| crystal | space group | case | method | remark | result |
|---|---|---|---|---|---|
| pristine molybdenum (110) substrate | - | surface Mo atom (bonded to 10 Mo, and to Hf and I of the adsorbate; level with the adsorbate-free surface's top heavy atom; one of 4 alike) beside intact adsorbed HfI4, coverage = 0.89/nm2 | r²SCAN on r²SCAN+rVV10 geometries | partly dissociated, with a bond stretched by over 18% | ground-state partial charge on Mo from Bader analysis -0.05 e; Bader atomic charge q(Mo) in the core-hole final state, hole charge counted -0.51 e; range of initial-state Mo 3d5/2 core-level shifts among like atoms (max − min) 0.27 eV |
| RuTi | Pm-3m | Mo on Ti's site | DFT-r2SCAN | - | partial charge on molybdenum from Bader analysis 0.57 e; magnetic moment on the Mo atom 0.0 μ_B; V<sub>rel</sub> 0.3 Å3; d<sub>min</sub>(Mo-Ru) 2.66 Å; d<sub>min</sub>(Mo-Ti) 3.07 Å |
| single Mo interstitial in borosilicate glass containing four B per 15 Si atoms | - | q = 0, ensemble mean over amorphous models, lowest-energy site in each | DFT-r2SCAN | the glass is a bond-switching model | Bader partial charge of molybdenum 1.01 e; net spin magnetization 4 μ_B |
| Mo_Ru substitutional defect in amorphous Ru<sub>50</sub>Ta<sub>50</sub> | - | average over sites | DFT-r2SCAN | a learned potential made the glass | Bader partial charge of molybdenum 0.08 e; Bader region volume of the Mo atom 15.4 Å3; local magnetic moment of Mo 0.0 μ_B; shortest Mo–X distance (X = any atom) 2.50 Å |
| α-cristobalite SiO<sub>2</sub>(101) surface with 4.9 single silanol groups per nm² | - | Mo atom (in C2H5Cl3Mo; bonded to C and 3 Cl, and to O of the surface) of the adsorbed product of the step O-MoCl4* + BEt3 → O-MoEtCl3* + BEt2Cl (earlier: MoCl5 binds at O-H and loses Cl as HCl), coverage = 0.61/nm2 | r²SCAN on r²SCAN+rVV10 geometries | the product may have lower forms | ground-state partial charge on Mo from Bader analysis 2.06 e; Bader atomic charge q(Mo) in the core-hole final state, hole charge counted 1.75 e; ground-state local spin moment of Mo 0.86 μ_B; spin moment on the molybdenum atom in the core-hole final state 0.80 μ_B; adsorbate Bader electron gain in the core-hole state (overstates charge transfer) 0.32 |
| Mo(110)/a-Al<sub>2</sub>O<sub>3</sub>/Mo(110) MIM structure with 6.2 added oxygen atoms per nm² | - | Mo atom (bonded to 2 O at 2.06 to 2.23 Å and 7 Mo at 2.60 to 3.25 Å; 2.9 Å from the defect's centre; in the electrode's outer plane) at a Mo vacancy (0.3 Å outside the electrode's outer plane) in a stack | DFT-r2SCAN | one small model of the interface; the stack has a lower, rebuilt form | Bader partial charge q of molybdenum (ground state) 0.49 e |
| interstitial Mo in amorphous Zn<sub>2</sub>SiO<sub>4</sub> | - | q = +4, ensemble mean over amorphous models, lowest-energy site in each | DFT-r2SCAN | a learned potential made the glass | Bader partial charge of molybdenum 2.35 e; net spin magnetization 2 μ_B |
| Re | P6<sub>3</sub>/mmc | substitutional molybdenum dopant | DFT-r2SCAN | - | partial charge on molybdenum from Bader analysis 0.62 e; magnetic moment on the Mo atom 0.0 μ_B; V<sub>rel</sub> 1.1 Å3; d<sub>min</sub>(Mo-Re) 2.76 Å |